DFT results

orthorhombic LaRhAl4 (Cmcm, orthorhombic) by r2SCAN => calculated band-gap energy 0.00 eV
cubic Cs2TlGaCl6 (Fm-3m, cubic) by r2SCAN+rVV10 => calculated band-gap energy 2.72 eV